Computed values

[HSE06 at r²SCAN's lattice] HfO2 [Pca21], C on O's site next to Mg on Hf's site, charge +4, at a 4-fold site of O, C1 symmetry, local vibrational mode: the 3rd highest of 4, mostly of atoms other than the defect's C and Mg (remark: its lab check passed, but had no case like this): ν_harm = 1111 cm^-1
[DFT (r2SCAN)] In-Ga-Zn oxide (amorphous, 3:1:1 metal atomic ratio), In atom (bonded to 6 O; 3.97 Å from the defect) at an O vacancy (charge +2; the missing O was bonded to 4 In; nearest metals In at 2.2 Å, In at 2.4 Å, In at 2.5 Å, In at 2.8 Å and Zn at 3.3 Å) (remark: not checked against measurements; a learned potential made the glass; includes a lasting rearrangement of the glass; without the cell's charged background, about 0.2 eV higher per unit of positive charge; with the core hole its sign may differ): In 1s binding energy shift without final-state effects, relative to the In average in the defect-free film = -0.11 eV, initial-state indium 1s core-electron binding energy minus that of the same atom without the defect = 0.25 eV
[PBEsol on HSE06 geometries] β-Ga2O3 [C2/m], Hf_Ga-Zn_Ga, charge +1, spin 1/2, on the Ga site with 4 O at a mean 1.84 Å and the Ga site with 6 O at a mean 2.00 Å, about C1 symmetry, nucleus: Ga with 4 O at 1.82 to 1.87 Å, 3.19 Å from the atom with the most spin (remark: the isotropic part lacks core polarization): gallium-69 contact hyperfine constant = -29.1 MHz, b(⁶⁹Ga) (axial hf term, A∥ = a + 2b) = 0.80 MHz
[ωB97X-D3(BJ)] reactant complex of the gas-phase ligand exchange Ti(CH3)2Cp2 + AlH3 → TiH(CH3)2Cp + AlH2Cp, in the singlet electronic state: length of the Ti–C bond that is cleaved in the reaction = 2.34 Å, Mayer bond order for the titanium–carbon bond that undergoes cleavage in the reaction = 2.19, length of the Al–H bond that is cleaved in the reaction = 1.60 Å, Mayer bond order for the aluminum–hydrogen bond that undergoes cleavage in the reaction = 0.85, Ti–H distance (bond formed in the reaction) = 3.22 Å, Mayer bond index of the Ti-H bond that the reaction creates = 0.10
[rev-vdW-DF2] OH-terminated α-cristobalite SiO2(101) with 4.9 single Si-OH groups per nm², band of the Si-O stretch of OH bonded to Si (mixed with the motion of the slab's own bonds; bend of OH bonded to Si; 7 modes per cell) at the reacting site before the step Hf-O-H* + HfCl4 → Hf-O-HfCl3* + HCl (earlier: HfCl4 binds at O-H and loses Cl as HCl, then H2O replaces the grafted group's Cl with OH, releasing HCl (three times)), cell covering 1.6 square nanometres (remark: such values missed their lab check in r2SCAN+rVV10): intensity-weighted centroid of the harmonic frequencies = 914 cm^-1
[hybrid DFT (HSE06)] α-Al2O3 [R-3c], C_O-Mg_Al, lowest-energy structure taken separately for each charge (remark: not checked against measurements): relaxation volume in charge state 0 = 9.5 Å3
[hybrid DFT (HSE06)] HfZrO4 [Pc], Al on Zr's site next to F on O's site, polar orthorhombic phase, Hf and Zr in alternate (001) planes, charge -1, spin 1/2, on the O site with 1 Hf and 2 Zr at a mean 2.11 Å, about C1 symmetry, nucleus: O with 2 Zr at 2.11 to 2.31 Å and 2 Hf at 2.13 to 2.18 Å, 2.31 Å from the atom with the most spin: ¹⁷O principal hyperfine coupling constant (smallest in magnitude) = -2.27 MHz, ¹⁷O principal hyperfine coupling constant (middle by magnitude) = -2.88 MHz, oxygen-17 hyperfine interaction tensor eigenvalue farthest from zero = -21.0 MHz, core-polarization contribution to the ¹⁷O isotropic hyperfine coupling constant = 3.99 MHz
[r²SCAN ΔSCF on r²SCAN+rVV10 geometries] bixbyite In2O3 exposing an adsorbate-free (111) plane, surface In atom (bonded to 5 O, and to N of the adsorbate; 1.0 Å below the adsorbate-free surface's top heavy atom; one of 2 alike) beside intact adsorbed HfCp(NMe2)3, adsorbate coverage of 0.56 per nm² (remark: its lab check passed, but had no case like this; its calibration, in a metal, may not carry over; at best metastable, as a reacted form is lower): BE(In 3d5/2) relative to E_vac of the surface prior to adsorption (single-line experimental calibration) = 449.47 eV
[optB88-vdW//rev-vdW-DF2] the reaction Rh(CH2CHCH2)(CO)2* → Rh(CO)2* + CH2CHCH2* on Al/Rh-terminated RhAl(110) precovered with 4.0 C2H5 per nm², 1.01 nm² cell (remark: the same calculation in rev-vdW-DF2 missed its lab check on clean surfaces' barriers; DFT didn't follow the whole path): apparent activation barrier, referenced to the gas-phase reactant = -0.96 eV, TS energy shift, covered minus clean surface, gas-referenced = 1.42 eV
[binary-encounter-Bethe (BEB) theory on G0W0 levels//ωB97X-D3(BJ)] gaseous LaEt2(NH2), name: amidodiethyllanthanum (remark: not checked against measurements): total electron ionization cross section at 50 eV = 22.3 Å², total electron ionization cross section at 70 eV = 23.0 Å², total electron ionization cross section at 100 eV = 21.9 Å², total electron ionization cross section at 200 eV = 16.9 Å², total electron ionization cross section at 500 eV = 9.67 Å², total electron ionization cross section at 1000 eV = 5.80 Å²
[HSE06 on r²SCAN geometries] amorphous oxide of In and Ga in the atomic ratio 1:1, Ga atom (bonded to 5 O at 1.83 to 2.13 Å), quenched sample no. 6, free of defects (remark: such values missed their lab check; a learned potential made the glass): quadrupole interaction constant C_Q of the ⁷¹Ga nucleus = -13.7 MHz
[r²SCAN ΔSCF on HSE06+D3(BJ) geometries] non-crystalline SiO2 on top of a single MoS2 monolayer, S atom (bonded to 3 Mo at 2.35 to 2.36 Å; 1.0 Å from the defect's centre; 1.6 Å into the monolayer MoS2 from the interface) at an S vacancy (charge 0; 1.5 Å into the monolayer MoS2 from the interface) in a stack (remark: atoms' shifts narrowly missed their lab check; one small model of the interface; includes a wider rearrangement of the stack; atoms move off their sites): S 2p core-level binding-energy shift relative to the mean line inside the defect-free monolayer MoS2 = -0.10 eV
[rev-vdW-DF2] clean iridium (111) surface, ordered monolayer of the phosphonic acid C11H25O4P (R-PO(OH)2 → RPO3H* + ½ H2, R = 11-hydroxyundecyl), 3.93 molecules per square nanometre, with 1 in the computational cell (remark: this kind of calculation missed its lab check; such changes were mostly too negative): ΔΦ = -1.92 eV
[DD-r²SCAN] diamond cubic Si [Fd-3m], As on Si's site next to interstitial Cl, net spin 1 μB at charge +1 and 0 μB at charge 0, in a metastable form at charge +1 (remark: it has rearranged away from the named sites; one charge is never the lowest (negative U)): mass-weighted structural difference ΔQ = (Σ mi ΔR_i²)^½ between charge states +1 and 0 = 3.16 amu^½ Å, maximum displacement of any atom between the q = +1 and q = 0 geometries = 0.31 Å
[HSE06 on r²SCAN+rVV10 geometries] polar orthorhombic Hf0.5Zr0.5O2 (space group 29) with cation-site Lu at 6.25% and compensating O vacancies on 1.56% of the O sublattice, Hf15Zr15Lu2O63 SQS supercell, one configuration, matched to the polar phase's (001) plane at +2% biaxial strain, own lowest-energy orientation (remark: not checked against measurements): calculated Eg (counting any defect levels) = 4.98 eV
[hybrid DFT (HSE06)] model 2 of the SiO2/Si(111) interface, Si atom (bonded to 3 Si at 2.36 to 2.37 Å; 0.0 Å from the defect's centre; 0.6 Å into the Si from the interface) at a Si dangling bond (backed by three Si, a centre of the Pb family) (charge -1; 0.6 Å into the Si from the interface) in a stack (remark: one small model of the interface): q_IAO(Si) in the ground state = -0.29 e